HISS+SOC run on Rh2Pd (P-3m1, No. 164), (0001) face, d_slab = 13.2 Å (remark: doubtful: it includes the strain energy of another functional's geometry) finished: surface formation energy = 2.45 J/m2
PET-OMat-S (machine-learned potential) run on Ta3TiC2Sn2 (P3m1, No. 156), (11-20) face, d_slab = 8.0 Å finished: surface formation energy = 1.91 J/m2
r2SCAN run on MgZrSn (P4/nmm, No. 129), (100) face, d_slab = 10.2 Å finished: surface formation energy = 1.32 J/m2
r2SCAN run on NpIr2Si2 (P4/nmm, No. 129), (100) face, d_slab = 8.2 Å (remark: not the ground state; doubtful: it includes the strain energy of another functional's geometry) finished: surface formation energy = 1.77 J/m2
r2SCAN+SOC run on ZrCuGa (Pnma, No. 62), (100) face, d_slab = 9.7 Å (remark: doubtful: it includes the strain energy of another functional's geometry) finished: surface formation energy = 2.11 J/m2
PET-OMat-S (machine-learned potential) run on Rb2SrSn2Se4 (C2/m, No. 12), (010) face, d_slab = 6.3 Å finished: surface formation energy = 0.31 J/m2
MACE-MPA-0 (machine-learned potential) run on MgTaPt2 (P4/mmm, No. 123), (110) face, d_slab = 10.1 Å finished: surface formation energy = 1.70 J/m2
WC run on Na3BrI2 (I4/mmm), (110) surface, 6.3 Å film (remark: doubtful: it includes the strain energy of another functional's geometry) finished: surface formation energy = 0.12 J/m2
PBEsol run on VAlO3 (P21/m, No. 11), (100) face, d_slab = 9.8 Å (remark: not the ground state) finished: surface formation energy = 1.41 J/m2
AM05 run on Y4PdNi (C2/c, No. 15), (001) face, d_slab = 5.1 Å (remark: doubtful: it includes the strain energy of another functional's geometry) finished: surface formation energy = 1.14 J/m2
BEEF-vdW run on LaRhGe (I41md, No. 109), (110) face, d_slab = 6.1 Å (remark: doubtful: it includes the strain energy of another functional's geometry) finished: surface formation energy = 0.98 J/m2
HSEsol+SOC run on Pb3Zn2S5 (C2/m, No. 12), (010) face, d_slab = 4.1 Å (remark: doubtful: it includes the strain energy of another functional's geometry) finished: surface formation energy = 0.21 J/m2
r2SCAN run on GaAlAsSb (Pmc21, No. 26), (010) face, d_slab = 21.6 Å finished: surface formation energy = 0.52 J/m2
PET-MAD-S 1.6 (machine-learned potential) run on FrK2NbO4 (I-42m, No. 121), (100) face, d_slab = 16.2 Å finished: surface formation energy = 0.38 J/m2
HISS run on Mn2Ni4Zn3 (C2/m, No. 12), (001) face, d_slab = 22.1 Å (remark: doubtful: it includes the strain energy of another functional's geometry) finished: surface formation energy = 1.56 J/m2
LDA run on Al4PAsSb2 (P3m1, No. 156), (11-20) face, d_slab = 8.3 Å (remark: doubtful: it includes the strain energy of another functional's geometry) finished: surface formation energy = 0.63 J/m2
SCAN+rVV10 run on KNaCu2Te2 (P-3m1, No. 164), (11-20) face, d_slab = 11.0 Å (remark: doubtful: it includes the strain energy of another functional's geometry) finished: surface formation energy = 0.51 J/m2
r2SCAN+SOC run on Pb4CdTe5 (C2/m, No. 12), (100) face, d_slab = 7.7 Å (remark: doubtful: it includes the strain energy of another functional's geometry) finished: surface formation energy = 0.34 J/m2
PBEsol run on MgHoSn (I4/mmm, No. 139), (100) face, d_slab = 4.4 Å finished: surface formation energy = 1.01 J/m2
r2SCAN run on URu2Si2 (I4/mmm), (100) surface, 8.2 Å film (remark: not the ground state; doubtful) finished: surface formation energy = 2.35 J/m2
PBEsol run on SrAg2Te2 (C2/c, No. 15), (001) face, d_slab = 13.5 Å finished: surface formation energy = 0.14 J/m2
vdW-DF-C09 run on Al2C (P63/mmc, No. 194), (11-20) face, d_slab = 9.3 Å finished: surface formation energy = 2.00 J/m2
PBEsol run on Ag2HgGeSeTe3 (Cm, No. 8), (010) face, d_slab = 4.4 Å finished: surface formation energy = 0.38 J/m2
PBEsol run on RhCu2 (P-3m1, No. 164), (0001) face, d_slab = 12.5 Å finished: surface formation energy = 1.87 J/m2
HSEsol run on Co3AlSi5 (C2/c, No. 15), (110) face, d_slab = 9.7 Å (remark: doubtful: it includes the strain energy of another functional's geometry) finished: surface formation energy = 2.49 J/m2
HSE06 run on Ba4SiCl4 (C2/m), (010) surface, 9.3 Å film finished: surface formation energy = 0.39 J/m2
SevenNet-l3i5 (machine-learned potential) run on Ca2SiO4 (C2/c, No. 15), (001) face, d_slab = 8.9 Å finished: surface formation energy = 0.67 J/m2
r2SCAN+rVV10 run on Zr2Ni2GaSb (I-42d, No. 122), (110) face, d_slab = 10.5 Å finished: surface formation energy = 2.19 J/m2
HSE12s run on Hf4AuZnC2 (P-6m2, No. 187), (11-20) face, d_slab = 8.1 Å (remark: doubtful: it includes the strain energy of another functional's geometry) finished: surface formation energy = 2.10 J/m2
AM05 run on KAuS3 (C2/c, No. 15), (001) face, d_slab = 3.4 Å (remark: doubtful: it includes the strain energy of another functional's geometry) finished: surface formation energy = 0.10 J/m2
PBEsol run on YAsS (Pnma), (010) surface, 5.7 Å film finished: surface formation energy = 1.45 J/m2
BEEF-vdW run on BaIrRhSi2 (I-4m2, No. 119), (100) face, d_slab = 6.1 Å (remark: doubtful: it includes the strain energy of another functional's geometry) finished: surface formation energy = 1.33 J/m2